Computed values

Crystal; Symmetry; Functional; Clamped-ion permittivity ε_∞ computed with the r2SCAN functional; lab value
tetragonal P2SrTh; I4_1/amd; DFT (r2SCAN); 11.33; -
zinc-blende GaAs; F-43m; DFT (r2SCAN); 11.64; electronic permittivity = 10.9 (cubic)
monoclinic BiIO7S; P2_1/c; DFT (r2SCAN); 4.02; -
cubic O4Tl3V; I-43m; DFT (r2SCAN); 5.54; -
orthorhombic AsGaInLiTe2; Imm2; DFT (r2SCAN); 8.12; -
monoclinic B4O8Si; C2; DFT (r2SCAN); 2.84; -
AlVO4; C2/m; DFT (r2SCAN); 4.71; -
orthorhombic Br4CdNa2; Cmmm; DFT (r2SCAN); 3.07; -